Simulation summary

We ran r²SCAN on HSE06 geometries on an oxygen–zirconium divacancy (V(O)–V(Zr)) in monoclinic zirconia (charge -1, spin 1/2, on the O site with 3 Zr at a mean 2.09 Å, about C1 symmetry, nucleus: Zr with 7 O at 2.02 to 2.29 Å, 2.15 Å from the atom with the most spin) (remark: this charge is never the stable one; the isotropic part is numerically unsure by about 3 MHz; the isotropic part lacks core polarization; in a test radical the isotropic part was over 25% off the all-electron value) and found that its a_iso(⁹¹Zr) is 12.7 MHz.